Calculated properties

According to r²SCAN, the (100) face of GaFeNi$_{2}$ [Fm$\bar{3}$m, no. 225] (terminated by a half-occupied layer of FeGa, with 2 Ni beneath) has a mean of the two principal surface stresses (tension positive) of 2.2 N/m. At the r²SCAN level, the (101) face of Rh$_{3}$Hf$_{2}$Ca [P4/mmm, no. 123] (Hf-terminated, with Rh beneath) shows a mean of the two principal surface stresses (tension positive) of 0.8 N/m. According to r²SCAN, the (20$\bar{1}$) face of VP$_{2}$ (vanadium diphosphide) [C2/m, no. 12] (P-terminated, with P and V beneath) has a mean of the two principal surface stresses (tension positive) of -0.1 N/m. According to r2SCAN+rVV10, the (111) face of C$_{18}$H$_{32}$MnN$_{2}$O$_{8}$P$_{2}$ [P$\bar{1}$, no. 2] (terminated by a half-occupied layer of H, with H beneath) has a mean of the two principal surface stresses (tension positive) of 0.0 N/m. At the r²SCAN level, the (100) face of GdSi (gadolinium monosilicide) [Pnma, no. 62] (Gd-terminated, with Si beneath) shows a mean of the two principal surface stresses (tension positive) of 1.1 N/m. According to r²SCAN, the (10-17) surface of Ca2SeS [R-3m] (ending in half a plane of S over Ca) has a mean of the two principal surface stresses (tension positive) of 0.2 N/m. According to r²SCAN, the (100) face of GaPtNd [Pnma, no. 62] (Nd-terminated, with Ga beneath) has a mean of the two principal surface stresses (tension positive) of 1.1 N/m. At the r²SCAN level, the (110) face of Sn$_{3}$Pu [Pm$\bar{3}$m, no. 221] (terminated by a half-occupied layer of PuSn, with 2 Sn beneath) shows a mean of the two principal surface stresses (tension positive) of 1.0 N/m. According to r2SCAN+rVV10, the (110) face of CdSb$_{2}$ [Pna2$_{1}$, no. 33] (Cd-terminated, with CdSb$_{2}$ beneath) has a mean of the two principal surface stresses (tension positive) of 0.2 N/m. At the r²SCAN level, the (001) face of V$_{4}$O$_{7}$ (tetravanadium heptoxide) [P$\bar{1}$, no. 2] (O-terminated, with VO beneath) shows a mean of the two principal surface stresses (tension positive) of 1.0 N/m. At the r2SCAN+U level, the (001) face of NiNb$_{2}$O$_{6}$ (nickel niobate) [P4$_{2}$/mnm, no. 136] (terminated by a half-occupied layer of NiO$_{2}$, with NbO$_{2}$ beneath) shows a mean of the two principal surface stresses (tension positive) of 0.0 N/m. At the r²SCAN level, the (10-11) surface of Zr10Ga6N [P-31m] (ending in Zr over ZrGa) shows a mean of the two principal surface stresses (tension positive) of 1.1 N/m. At the r²SCAN level, the (100) face of CuSbF$_{6}$ (copper(I) hexafluoroantimonate) [Fm$\bar{3}$m, no. 225] (F-terminated, with CuSbF$_{4}$ beneath) shows a mean of the two principal surface stresses (tension positive) of 1.0 N/m. According to r²SCAN, the (001) face of In$_{5}$Sr$_{3}$ [Cmcm, no. 63] (terminated by a half-occupied layer of SrIn, with Sr beneath) has a mean of the two principal surface stresses (tension positive) of 0.2 N/m. At the r²SCAN level, the (10$\bar{2}$) face of IrZn$_{2}$CuO$_{6}$ [P2$_{1}$/c, no. 14] (terminated by a half-occupied layer of Cu, with O beneath) shows a mean of the two principal surface stresses (tension positive) of -1.9 N/m. At the r²SCAN level, the (100) face of NbZr$_{4}$Te$_{4}$ [I4/m, no. 87] (Te-terminated, with Zr beneath) shows a mean of the two principal surface stresses (tension positive) of -0.3 N/m. At the r²SCAN level, the (001) surface of Ca3InN3 [Cmcm] (ending in Ca3InN3 over Ca3InN3) shows a mean of the two principal surface stresses (tension positive) of 1.6 N/m. At the r2SCAN+rVV10 level, the (10$\bar{1}$0) face of GeSb$_{4}$Te$_{4}$ [P$\bar{3}$m1, no. 164] (terminated by a half-occupied layer of GeTe$_{2}$, with Sb$_{2}$Te beneath) shows a mean of the two principal surface stresses (tension positive) of 0.5 N/m. According to r²SCAN, the (100) face of TaMgN$_{2}$ [I4$_{1}$/amd, no. 141] (TaMgN2-terminated, with TaMgN2 beneath) has a mean of the two principal surface stresses (tension positive) of 3.9 N/m. According to r²SCAN, the (101) face of NiCoSi$_{4}$ [P4/mmm, no. 123] (terminated by 2 Si, with CoNi beneath) has a mean of the two principal surface stresses (tension positive) of 0.5 N/m. According to r²SCAN, the (110) surface of TcAl6 [Cmcm] (ending in Al over 2 Al) has a mean of the two principal surface stresses (tension positive) of 0.3 N/m. At the r²SCAN level, the (0001) face of Nb$_{5}$Si$_{3}$B [P6$_{3}$/mcm, no. 193] (terminated by a half-occupied layer of Nb$_{2}$B, with Nb$_{3}$Si$_{3}$ beneath) shows a mean of the two principal surface stresses (tension positive) of 1.1 N/m. At the r²SCAN level, Al8Cu4Tb(1 1 0) surface [I4/mmm, tetragonal] (half a layer of TbCu2 termination above 2 Al) shows a mean of the two principal surface stresses (tension positive) of 1.1 N/m. According to r²SCAN, the (100) face of In$_{2}$Ca$_{2}$SrGe [Cmcm, no. 63] (In2Ca2SrGe-terminated, with In2Ca2SrGe beneath) has a mean of the two principal surface stresses (tension positive) of 0.3 N/m.